{"formula": "In-doped (10-12)[1-210] symmetric tilt GB in hcp Ru", "case": "Ru-site substitution, d = 1.3 Å from the GB plane, GB area per solute 0.69 nm²", "xc": "r2SCAN", "remark": "this method missed its lab check", "energy change on moving the solute from a substitutional site in bulk Ru to the segregation site [eV]": -0.34}